First-principles data

(110) monoclinic Sr₃Ga₂As₄ surface in C2/c, monoclinic, terminated by As over Ga, from the bulk band edges by r2SCAN+rVV10 -> EA 2.58 eV
Ca2CoRhO6 in P-1, (010) surface, ending in O over Rh by r2SCAN -> workfunction 5.99 eV